Simulation summary

PBEsol+D3(BJ) predicts that trigonal CsSrTlCl6 (P312) has a mean electron effective mass of 1.16 m_e. HISS predicts that monoclinic Cd2HgSeTeS (C2) has a mean electron effective mass of 0.11 m_e. HLE16 gives hexagonal BiCuO2 (P63/mmc) a mean electron effective mass of 0.62 m_e. r²SCAN gives Mg2SiSe4 (I-42m) (remark: doubtful) a mean electron effective mass of 0.90 m_e. PBEsol gives rhombohedral Ca2CN2O (R-3m) a mean electron effective mass of 0.77 m_e. PBEsol gives monoclinic CdZn2HgSeTe3 (Cm) (remark: doubtful: the gap is so narrow that the bands may be inverted) a mean electron effective mass of 0.03 m_e. r²SCAN predicts that tetragonal Cu4TiSe4 (I-42m) has a mean electron effective mass of 0.88 m_e. r²SCAN gives Cu2AlGaO4 (P-3m1) (1 + 1 superlattice) a mean electron effective mass of 0.56 m_e. TM predicts that CaSb2HfO6 (R3) has a mean electron effective mass of 0.70 m_e. r2SCAN+rVV10 gives monoclinic SnSiO4 (P2/c) a mean electron effective mass of 0.31 m_e. r²SCAN gives tetragonal Cs2TaOI4Br (I4mm) (remark: doubtful) a mean electron effective mass of 0.97 m_e. TASK predicts that rhombohedral LaLiSTe (R-3m) has a mean electron effective mass of 1.37 m_e. LDA gives tetragonal CsAgH2I4 (I422) a mean electron effective mass of 0.17 m_e. optPBE-vdW gives monoclinic MgCdZn2Te3S (Cm) a mean electron effective mass of 0.12 m_e. rVV10 gives triclinic Ca2SnGeCl8 (P-1) a mean electron effective mass of 0.73 m_e. TASK predicts that tetragonal NaBTiO4 (I-4) (remark: doubtful) has a mean electron effective mass of 4.71 m_e. HSE06 gives rhombohedral Ga2AlB2Sb5 (R3m) (remark: doubtful: the gap is so narrow that the bands may be inverted) a mean electron effective mass of 0.19 m_e. mBEEF gives rhombohedral TlInBi2S4 (R-3m) ((1+1) SL) a mean electron effective mass of 0.19 m_e. PBEsol gives Zn2Cd2SeTe3 (Amm2) a mean electron effective mass of 0.06 m_e. PBEsol+D3(BJ) gives rhombohedral NaAsF6 (R-3) a mean electron effective mass of 1.01 m_e. r2SCAN+D3(BJ) gives tetragonal Na2BaSrAs2 (P-4m2) a mean electron effective mass of 0.22 m_e. PBEsol+D3(BJ)+SOC predicts that cubic Sr3PCl3 (Pm-3m) has a mean electron effective mass of 0.44 m_e. PBEsol gives trigonal RbCsPdC2 (P3m1) a mean electron effective mass of 0.50 m_e. AK13 predicts that MgInGaHfO6 (R3) has a mean electron effective mass of 0.45 m_e.